## GdSb₁₇As₆S₃₆ in Pm, monoclinic
HSE06 results
calculated band gap: 1.39 eV

## Mg₂₇Cd₈SiTe₃₆ in P4̄m2, tetragonal
HSEsol results
calculated band gap: 1.40 eV

## BTe in P6₃/mmc, hexagonal
HSE06 results
calculated band gap: 1.64 eV

## Rb₂GeBr₄ in Pnma, orthorhombic
HSE06 results
calculated band gap: 4.15 eV